Calculated properties

Formula, System, Method, Remark, Result
unsupported 16-cation-layer (011) slab cleaved from ferroelectric o-ZrO2 (Pca21), "polar axis: c, adsorbates: none, face labels: as-cut polarization", r2SCAN+rVV10, "not checked against measurements; the film left that phase as it relaxed, and what it became depends on the search", average bond length d_avg of O coordinated to 3 metal atoms at the surface with negative polarization charge 2.16 angstrom; mean atoms-in-molecules (AIM) charge per O atom bonded to 3 cations at the negative (P−) polar face -1.32 e
"amorphous WO3 slab with a surface OH density of 4.1 per nm², modeling the native oxide on tungsten", "reaction C2H5O* → C2H4 + O* + H* at a full inhibitor layer of ethanol (bound by EtOH + OH* → C2H5O* + H2O; 3.4 per nm²), 1.46 nm² supercell", optB88-vdW//r2SCAN+rVV10, "r2SCAN+rVV10 missed its lab check on layers' densities and losses; may be too low, as electrons probably enter the slab's coarsely sampled conduction band; one patch of a glass that a learned potential made", "reaction energy before product desorption 0.67 eV; E_rxn, separated final state 1.06 eV; desorption energy of the gaseous by-product 0.38 eV"
"intermediate of the In(OH)F(H2O)-OIn(OH)2(H2O) + HCl reaction (In2O3 cluster model, In–O cleavage, in water)", "3 further explicit waters, etchant at 1 mol/L, its parts already together, a path on which the metal first binds the new group; at this point: with the bond whole and a new group other than water on the metal", B3LYP-D4/C-PCM, -, In–O distance to the leaving group 2.179 angstrom; In–Cl distance to the incoming group 2.474 angstrom; angle θ between the newly formed bond and the bond to the leaving group (LG) 91 degrees
the transition state of the gas-phase addition MoO2F2 + HCHO → Mo(HCOO)(OH)F2, "singlet path, step 1 of 2", ωB97X-D3(BJ), -, H–C distance (bond broken in the reaction) 1.10 angstrom; H-C Mayer bond order (bond broken by the reaction) 0.93; H–O distance (bond formed in the reaction) 2.26 angstrom; MBO of the H–O bond that forms in the reaction 0.00; C–O distance (bond formed in the reaction) 3.15 angstrom; MBO of the C–O bond that forms in the reaction 0.00
"hydroxylated α-Al2O3(0001), with 15.3 bridging OH per nm²", "C atom (in C2H5S; bonded to 2 H, C and S) of the adsorbed product of the step OH* + EtSH → SEt* + H2O, coverage 0.73 per nm²", HSE06 ΔSCF on r2SCAN+rVV10 geometries, not checked against measurements; the product may have lower forms, "core-level C 1s binding-energy shift (relative to C bonded to 2 H, C and S in gaseous EtSH) -2.37 eV"
"Ir(111)-(2×2)-O (θ = 1/4, fcc sites)", "Ga atom (in CH3Ga; bonded to C, and to 3 Ir of the surface) of reacted GaMe3 (split into CH3Ga (on Ir) and 2 × CH3 (on Ir)), adsorbate coverage of 0.98 per nm²", r2SCAN+rVV10, other products may be lower, Ga–C bond length 1.93 angstrom; length of the shortest bond from gallium to surface iridium 2.49 angstrom; longest Ga–Ir bond length to the surface 2.52 angstrom; vertical position with respect to the top non-H surface atom prior to adsorption 0.8 angstrom
the gas-phase reaction MoF6 + SiH4 → MoHF5 + SiH3F, -, PBE0-D3(BJ), not checked against measurements, "enthalpy of activation at 298 K (one step, relative to separated reactants) 89.3 kJ/mol; activation entropy at 298 K and 1 bar for a single step, relative to separated reactants -134 J/(mol K)"
otherwise clean Si(001)-2×1 with rebonded SB steps, "reaction CH3* + H* → CH4(g) (recombinative desorption) at two neighbouring rebonded atoms at a step's foot (Si-CH3 and Si-H), 4.73 nm² cell", RPBE//r2SCAN+rVV10, "not checked against measurements; a structure isn't fully relaxed; its electronic state is in doubt; other bonds change too; the steps were kept buckled, though a level form with spins is lower in some methods", "overall reaction energy, products separated 1.47 eV; reaction energy ΔE before by-product desorption, products adsorbed 1.51 eV"